DFT results

DFT-r2SCAN predicts that the As 3d core level of Sc5AsSe4 [Immm] (reference: arsenic, in space group 166) has a binding energy relative to the Fermi level of 40.62 eV, a shift in binding energy of -1.08 eV, an initial-state shift of -1.18 eV and a screening correction to the initial-state core-level shift of 0.10 eV.